cubic In3BN4 [P-43m]; SevenNet-0 (machine-learned potential) (remark: without LO-TO splitting); highest zone-center phonon frequency 599 cm⁻¹